We ran HSE06 ΔSCF on r2SCAN geometries on N on As's site next to a vacancy of Ga in zinc-blende GaAs [F-43m] (charge -3, atom: Ga with 1 N at 1.92 Å and 3 As at 2.51 to 2.53 Å, 1.9 Å from the defect) (remark: such values missed their lab check, which had only other elements; one k-point can split like atoms by about 0.3 eV) and found that its ΔEB(Ga 2p) relative to the perfect crystal is -0.66 eV. When AlI adspecies on the Al termination of CuAl2(001) (theta phase) is calculated with detailed balance with unit sticking on r2SCAN+rVV10//rev-vdW-DF2 (remark: the same calculation in rev-vdW-DF2 missed its lab check on binding energies), the log10(kd/s⁻¹) for desorption at 200 °C is -6.9, the log10(kd/s⁻¹) for desorption at 300 °C is -2.9 and the log10(kd/s⁻¹) for desorption at 400 °C is -0.2. We ran LAK ΔSCF on r2SCAN geometries on the O atom (of those within 4 Å) whose 1s level changes most at an O vacancy holding one H (charge -1; with two electrons trapped on metals) in amorphous In-Ga-Zn-O (In:Ga:Zn = 3:1:2) (remark: not checked against measurements; a learned potential made the glass; most sites may ionize in a larger cell; some sites include a lasting rearrangement of the glass; most sites are probably less stable than at charge +1) and found that its 1σ scatter in ΔEB(O 1s) over 10 sites is 0.48 eV. When SiF4 adsorbed on bare Cu(111) (coverage 1.14 per nm², intact) is calculated with r2SCAN+rVV10, the d_min(F_ads···Cu_surf), nonbonded is 3.03 Å and the largest adsorption-induced change in Si-F bond length is 0.003 Å. We ran DFT-LDA on polar orthorhombic (Pca21) Hf0.5Zr0.5O2 with Ti on 6.25% of the cation sites ((111)-oriented film, ε = -2% (biaxial), one Hf15Zr15Ti2O64 special quasirandom structure, monodomain, x1 along the long cell axis, x3 along P referenced to fluorite) (remark: not checked against measurements) and found that its e33 piezoelectric coefficient is -2.11 C m⁻², its e31 piezoelectric coefficient is -1.12 C m⁻², its e32 piezoelectric coefficient is -1.76 C m⁻², its e15 piezoelectric coefficient is -0.17 C m⁻² and its e24 piezoelectric coefficient is 0.84 C m⁻². When interstitial fluorine (F_i) in nickel disilicide (NiSi2) [Fm-3m, cubic] is calculated with RPBE + defect scattering theory (remark: not checked against measurements; the real crystal may never be dilute in its defects; may not be converged with the cell's size), the dρ_0/dc (c → 0) is 1.03 μΩ cm per at.%. When the process SnH3(g) + e⁻ → SnH2(g) + H⁺(g) + 2e⁻ is calculated with r2SCAN-D4//ωB97X-D3(BJ) (remark: not checked against measurements), the thermochemical onset at 0 K is 15.76 eV. We ran DFT (r2SCAN) on Ti on Ru's site in Ru [P63/mmc] (96-site supercell) and found that its intermediate principal value of the double-force tensor is 3.2 eV and its maximum principal value of the elastic dipole Pij is 5.5 eV. We ran harmonic transition-state theory on RPBE//rev-vdW-DF2 on the reaction Mo(N(CH3)2)4* → Mo(N(CH3)2)3* + N(CH3)2* on Mo(110) precovered with 3.4 C2H5 per nm² (supercell area of 1.75 nm²) (remark: may be too fast, as any rise to the separated fragments isn't counted; the reactant is unbound in this method, so this means little) and found that its log10 of the forward rate coefficient in s⁻¹ at 200 °C is 8.0, its log10 of the forward rate coefficient in s⁻¹ at 300 °C is 8.9 and its log10 of the forward rate coefficient in s⁻¹ at 400 °C is 9.5. We ran optB88-vdW//rev-vdW-DF2 on the reaction CH3NH2* → CH2NH2* + H* on Si-terminated ZrSi2(021) (axes c < a < b) (remark: the same calculation in rev-vdW-DF2 missed its lab check) and found that its transition-state energy relative to the adsorbed reactant is 1.28 eV and its ETS relative to the gas-phase reactant is 0.18 eV. When the transition state of the gas-phase reaction Hf(CH3O)3Cp + Si(OH)2(OSiH3)2 → Hf(OSi(OH)(OSiH3)2)(CH3O)2Cp + CH3OH (singlet path; second reactant: a molecular model of a geminal silanol; surface modeled: silica) is calculated with ωB97X-D3(BJ), the length of the breaking Hf–O bond is 2.14 Å, the MBO of the breaking Hf–O bond is 0.64, the length of the breaking H–O bond is 1.14 Å, the MBO of the breaking H–O bond is 0.51, the r_Hf–O (forming bond) is 2.24 Å and the forming-bond Hf-O Mayer BO is 0.49. We ran ωB97X-D3(BJ) on the reactant complex of the gas-phase protolysis Rh(acac)3 + HCl → Rh(acac)2Cl + Hacac (singlet; Hacac: acetylacetone (enol), acac: acetylacetonate) and found that its H–O distance (bond formed in the reaction) is 1.77 Å and its hydrogen-oxygen bond order from Mayer analysis for the bond that the reaction forms is 0.04. When gaseous HfFCl2 (name: dichlorofluorohafnium) is calculated with ωB97X-D3(BJ), the harmonic frequency 1 of 6 (lowest to highest) is 56 cm^-1, the harmonic frequency 2 of 6 (lowest to highest) is 84 cm^-1, the harmonic frequency 3 of 6 (lowest to highest) is 130 cm^-1, the harmonic frequency 4 of 6 (lowest to highest) is 379 cm^-1, the harmonic frequency 5 of 6 (lowest to highest) is 395 cm^-1 and the harmonic frequency 6 of 6 (lowest to highest) is 650 cm^-1. We ran r2SCAN+rVV10 on the Re/o-HfO2/Re stack in short circuit ((001)-oriented Pca2_1 film, (0001)-oriented metal) (8 cation planes thick, hcp Re strained to fit the film, abrupt single-domain model, polarization counted from cubic fluorite, planes counted from the interface that the polarization points away from) (remark: not checked against measurements; the electrode is strained by up to 5.3%) and found that its mean Bader charge per cation in cation plane 1 is 2.48 e, its mean Bader charge per cation in cation plane 2 is 2.65 e, its mean Bader charge per cation in cation plane 3 is 2.65 e, its mean Bader charge per cation in cation plane 4 is 2.65 e, its mean Bader charge per cation in cation plane 5 is 2.65 e and its mean Bader charge per cation in cation plane 6 is 2.66 e. We ran r2SCAN+rVV10 on a cluster of 5 Mo atoms on the clean β-Si3N4(0001) surface (most stable horizontal arrangement) (remark: the surface is metastable, as it has a lower form; the flat form isn't level) and found that its minimum Mo-Mo interatomic distance in the cluster is 2.32 Å, its d_min(N_surf) is 2.00 Å, its Bader net charge on the supported cluster (positive = electron-deficient) is 3.70 e, its total Hirshfeld spin moment of the cluster is 5.4 μ_B and its E_adh (vs. isolated cluster at its as-adsorbed geometry, positive if bound) is 19.45 eV. When the reaction SiH2* → SiH* + H* (decomposition of an adsorbed fragment; the group's H moves to a surface Ge atom that is two bonds from its site) bridging the two atoms of one dimer (Ge and Ge) on Ge-terminated Si(001)-(2×1), clean apart from the reaction site, with Ge as the top atomic layer (2.36 nm² supercell) is calculated with RPBE//r2SCAN+rVV10 (remark: r2SCAN+rVV10 missed its lab check on barriers; the path was followed in a higher electronic state), the activation barrier is 1.30 eV and the reverse barrier height Eb,rev is 0.63 eV. When the reaction O-H* + HfCp(OMe)3 → O-Hf(OMe)3* + CpH (HfCp(OMe)3 = (cyclopentadienyl)trimethoxohafnium) on amorphous SiO2 with 4.1 OH per nm² (1.45 nm² cell) is calculated with HSE06-D3(BJ)//r2SCAN+rVV10 (remark: r2SCAN+rVV10 missed its lab check on barriers; one patch of a glass that a learned potential made; the reference surface relaxed to a lower form; the slab has a lower form), the transition-state energy relative to the separated reactants is -0.25 eV. When interstitial oxygen (O_i) diffusion in titanium (Ti) [P6_3/mmc, hexagonal] (approximately isotropic, value for the fastest direction, H2O and H2 at 1 bar each, hypothetical dilute solid solution with no compound phases) is calculated with r2SCAN+rVV10 + harmonic transition-state theory on rescaled r2SCAN geometries and vibrations (remark: the same calculation in r2SCAN missed its lab check on diffusivities; beyond the dilute limit, so only a formal value), the base-10 logarithm of the permeability in atoms per meter per second at 100 °C is 41.9, the base-10 logarithm of the permeability in atoms per meter per second at 400 °C is 32.4 and the base-10 logarithm of the permeability in atoms per meter per second at 800 °C is 28.1. We ran hybrid DFT (HSE06) on vacancy–substitutional complex V_S–Ru_W in a freestanding 2H-WS2 sheet (remark: such sites, shapes and spins missed their lab check) and found that its total spin magnetization for charge state -1 is 1 μ_B, its nearest-neighbor distance of the Ru atom (to S) in the -1 charge state is 2.30 Å and its Bader partial charge on the Ru atom, cell charge -1 is 0.42 e. When Cl-covered AlN(10-10) at a coverage of 6.5 Cl atoms/nm², starting from the clean surface (0.93 nm² supercell) is calculated with r2SCAN+rVV10 (remark: a rebuilt layer, which a real surface needn't reach), the vacuum potential energy step change from the unmodified surface, relative to the deep-slab potential is 1.64 eV. When tantalum (Ta) [Im-3m, cubic] (uniaxial tension along [111] superimposed on a constant hydrostatic tensile stress of 2 GPa, other stress components relaxed, stress and strain relative to the hydrostatic state) is calculated with DFT (r2SCAN) (remark: the structure may change to another form before the highest stress; past the first instability in r2SCAN), the ε_trans along [1-10] at ε_axial = +35% is -8.2 %, the ε_trans along [1-10] at ε_axial = +37.5% is -8.6 %, the ε_trans along [1-10] at ε_axial = +40% is -9.1 % and the ε_trans along [1-10] at ε_axial = +42.5% is -9.7 %. When the reaction Al(CH3CH(CH2)CH3)3* + Ti(N(CH3)2)2Cl2* → Al(CH3CH(CH2)CH3)3Cl* + Ti(N(CH3)2)2Cl* on Al-terminated Al3Ti(110) is calculated with r2SCAN+rVV10//rev-vdW-DF2 (remark: the same calculation in rev-vdW-DF2 missed its lab check), the ΔE‡ from the separately adsorbed reactants is 0.67 eV. We ran PBE0-D3(BJ) on the gas-phase reaction AlH(CH3)F → AlHF + CH3 (remark: not checked against measurements) and found that its ΔrH(298 K) is 335.7 kJ/mol and its ΔrS at 298 K, 1 bar is 142 J/(mol K). We ran scalar-relativistic MP2 on a pair of neutral He and Hf atoms in vacuum (lowest state found, head-on (180° c.m. scattering), c.m. energies) (remark: not checked against measurements; lacks spin-orbit coupling, which matters here) and found that its r_min(E = 1 eV) is 1.733 Å, its r_min(E = 3 eV) is 1.445 Å, its r_min(E = 10 eV) is 1.173 Å, its r_min(E = 30 eV) is 0.921 Å and its r_min(E = 100 eV) is 0.659 Å. When breakdown of CH3OH already adsorbed on Co/Si-terminated CoSi(100) into CH3* and OH* is calculated with rev-vdW-DF2 (remark: this method missed its lab check), the transition-state energy relative to the adsorbed reactant is 1.43 eV and the ETS relative to the gas-phase reactant is 0.60 eV. We ran transition-state theory on optB88-vdW//r2SCAN+rVV10 (no better than guessing on published processes) on the initial uptake of bis(2,4-dimethylpentadienyl)ruthenium after the inhibitor acetylacetone (enol) (100 Pa; a full layer wherever it stays) on clean Ru(0001) vs. a-Si3N4, σ(NH2) = 4.3 nm⁻², σ(NH) = 4.3 nm⁻² (P_prec = 10 Pa) (remark: r2SCAN+rVV10 missed its lab check on sticking probabilities; first steps on ideal surfaces, not a film's selectivity; one patch of a glass that a learned potential made; the limits are for a further step that takes 1 s or no time; the slab has a lower form; this approach missed its lab check on selectivity; uptake on Ru(0001) may be too high) and found that its lower limit of log10 r_uptake(Ru(0001)) − log10 r_uptake(Si3N4) at 150 °C is 82.0, its lower limit of log10 r_uptake(Ru(0001)) − log10 r_uptake(Si3N4) at 250 °C is 66.2, its lower limit of log10 r_uptake(Ru(0001)) − log10 r_uptake(Si3N4) at 350 °C is 55.5, its upper limit of log10 of the uptake rate on Ru(0001) over that on Si3N4 at 150 °C is 103.4, its upper limit of log10 of the uptake rate on Ru(0001) over that on Si3N4 at 250 °C is 83.5 and its upper limit of log10 of the uptake rate on Ru(0001) over that on Si3N4 at 350 °C is 70.0. We ran DFT (r2SCAN) on an O atom (bonded to 2 In and 1 Zn; 3.11 Å from the defect) at interstitial H (charge -1; as a hydroxyl; nearest metals Ga at 2.4 Å, In at 2.5 Å, Zn at 2.6 Å, In at 2.6 Å and Ga at 3.5 Å) in InGaZnO4 (amorphous, quench rate = 3 K/ps) (remark: such values missed their lab check; a learned potential made the glass; metals trap two of the electrons, and in HSE06 such forms are almost never as stable as charge +1; includes a lasting rearrangement of the glass) and found that its C_Q(¹⁷O) is 3.01 MHz and its electric-field-gradient (EFG) asymmetry η is 0.70. When the N-for-O substitution in amorphous In-Ga oxide with 1 In to every 5 Ga (on a host O site, original nearest neighbours Ga (1.87 Å), Ga (1.94 Å) and In (2.16 Å)) is calculated with DD-PBE0 (remark: a learned potential made the glass; not checked against measurements, and a related check on crystals missed; a single hole may be bound too weakly; one site in one model; includes a lasting rearrangement of the glass), the (+/0) charge transition level below the CBM is 1.72 eV and the (+/0) charge transition level above the VBM is 2.60 eV. When V_O in amorphous In-Ga-Zn-O (In:Ga:Zn = 2:3:1 at. ratio) (mean over 3 sites with 1 In + 2 Ga + 1 Zn around the O site, Fermi level at the conduction band minimum, against ½O2) is calculated with hybrid DFT (HSE06) (remark: a learned potential made the glass; not checked against measurements), the formation energy of the defect in the +2 charge state is 3.18 eV. We ran r2SCAN with semicore states on an In atom (bonded to 5 O at 2.09 to 2.19 Å) in amorphous In-Ga-Zn-O (In:Ga:Zn = 1:3:2) (melt-quench model no. 3, without defects) (remark: such values missed their lab check, which had only other elements; a learned potential made the glass) and found that its ¹¹⁵In NMR quadrupolar coupling parameter C_Q is 167 MHz. We ran a collision-limit estimate on CCSD(T)//PBE0-D3(BJ) on the gas-phase reaction Fe(CO)3 → Fe(CO)2 + CO (remark: not checked against measurements; a large T1 diagnostic; the program warned about an electronic state) and found that its log10 k∞ (s⁻¹), upper bound, 200 °C is 2.5, its log10 k∞ (s⁻¹), upper bound, 300 °C is 5.1 and its log10 k∞ (s⁻¹), upper bound, 400 °C is 6.9. We ran r2SCAN on r2SCAN+rVV10 geometries on reacted AsH3 (split into As (on Co) and 3 × H (on Co)) on clean Co(0001) (surface coverage 1.19 nm⁻²) (remark: other products may be lower) and found that its electron work function (EWF) with adsorbate is 5.01 eV.